DFT results

Sr2BN2F (Pnma), (111) surface | r2SCAN | surface energy σ 0.78 J/m²
CaBi2O4 (C2/m), element: O, temperature: 1200, vacancies: 2 | PET-MAD corrected by r2SCAN+U, by classical dynamics | log₁₀ of the oxygen self-diffusion coefficient (or its upper limit) from molecular dynamics with a DFT-corrected interatomic potential at 1200 K with 2% of O sites vacant -6.06 cm²/s | log σ_ion (or upper bound) for O at T = 1200 K and 2% O-site vacancy concentration -0.41 log₁₀ of S/cm | activation energy of oxygen self-diffusion with 2% vacancies on the oxygen sublattice from molecular dynamics with a DFT-corrected interatomic potential 1.53 eV
LuZrF7 (P21) | r2SCAN | mean atomic volume 15.0 A^3/atom
CsAlSb4 (Pnma) | HSE06 | calculated smallest direct gap 0.89 eV | calculated electronic band gap Eg with SOC included 0.79 eV | crystallographic density Dx 4.91 g/cc | decomposition energy (negative if stable) -27 meV/atom
RaSn2O5 (001) (P-1) | HSE06, as a correction to r2SCAN | HSE06 ionisation potential (IP) for the lowest-energy facet 4.48 eV | depth of the HSE06 conduction band minimum below the vacuum level 0.84 eV
Cs2K5SbTe2 (I4/mmm), (001) surface | r2SCAN+rVV10 | ionisation energy I at the semilocal level 2.13 eV | semilocal electron affinity χ = E_vac − EC 0.66 eV
CuHgZnScTe4 (100) (I-4) | r2SCAN | surface energy σ 0.34 J/m²
Ba2TaSbO6 (R3) | HSE06 | calculated E_gap 3.66 eV
LiGeSi2As3 (C2/m) | r2SCAN+rVV10 | average surface energy γ_avg of the Wulff particle 0.41 J/m² | fraction of the Wulff shape covered by the predominant {hkl} family 32 % | flatness of the minimum-surface-energy crystal shape 1.28 | elongation ratio of the Wulff shape 2.48 | equilibrium crystal shape (ECS) sphericity Ψ 0.79 | formation energy of a 5-nanometer particle -0.133 eV per atom
Ta3SiC (130) (Cmcm) | r2SCAN | surface energy σ 1.89 J/m²
Ni8AgBe3Si4 (Pm-3m) | r2SCAN | heat of formation -0.37 eV per atom
K2Ba10Si4O18(O2) (P4/m) | r2SCAN | mean atomic volume 16.9 A^3/atom
Y4Ir3 (I4/mmm) | r2SCAN | heat of formation -0.78 eV per atom
Ta4W3C6 (R3) | r2SCAN | bulk modulus B 342 GPa
Ti22Ta2O49 (Pmm2), neutral oxygen-site vacancy, oxygen chemical potential at its upper limit | r2SCAN+U | formation energy E_f 0.32 eV
Rb2MgZn2Si2H10 (C2/c) | HSE06 | calculated smallest direct gap 3.11 eV
Sb3NF6 (Pbcm) | r2SCAN+rVV10 | heat of formation -1.95 eV per atom
HfTa2O7 (Pnma), interstitial helium atom | r2SCAN | Eb of one added He atom -0.63 eV | relaxation volume of one He interstitial 3.3 Å³ | change in total magnetic moment of the cell on adding one He atom 0.00 μ_B
Zr4Ta4C7 (I4/mmm) | r2SCAN | mean atomic volume 12.7 A^3/atom
LiC32O4N2H33 (P1) | r2SCAN+D4 | bulk modulus B 15 GPa
CsPd2AlGe (P4/nmm) | r2SCAN+rVV10 | shear modulus 13 GPa | Young's modulus 34 GPa
KMo2(PO4)3 (Pbcn) | r2SCAN+U | mean atomic volume 13.3 A^3/atom
La5Pt2Bi5 (P-3m1) | r2SCAN+D4 | crystallographic density Dx 9.36 g/cc | decomposition energy (negative if stable) 51 meV/atom | N(EF) 0.09 per eV per atom
MnCo2B (111) (Pnma) | r2SCAN | surface energy σ 2.68 J/m²